Simulation summary

Formula, Space group, Case, Functional, Remark, Result
Ga5CoU(112) slab, P4/mmm, "outermost layer 2 Ga, subsurface UCoGa", r2SCAN, -, local magnetic moment of the topmost Co atoms 1.08 Bohr magnetons; local magnetic moment of the topmost U atoms 2.43 Bohr magnetons
ordered Hf0.5Zr0.5O2, Pc, "Ga-Al pair (Ga_Hf–Al_Zr), atomically ordered alloy", HSE06, some electrons of Al_Zr–Ga_Hf(-4) may be the host's own; the host may rearrange around Al_Zr–Ga_Hf(-4); shallow levels aren't counted, lower limit of the stable charge-state range -4 e